With HSE06 ΔSCF on r2SCAN geometries, we obtain for an In atom (with a share of the trapped electrons; neighbours O at 2.10, 2.17, 2.20 and 2.34 Å; nearest metal In at 2.80 Å; 3.9 Å from the defect) at interstitial H (charge -1; as a hydroxyl; nearest metals Zn at 2.5 Å, In at 2.7 Å, Ga at 2.9 Å, In at 3.0 Å and In at 3.0 Å) in amorphous InGaZnO4 (cooled at 270 K/ps) (remark: not checked against measurements; a learned potential made the glass; it may ionize in a larger cell; metals trap two of the electrons, and in HSE06 such forms are almost never as stable as charge +1; without the cell's charged background, about 0.2 eV higher per unit of positive charge) a core-level In 3d binding-energy shift (relative to its element's mean in the defect-free film) of -0.61 eV.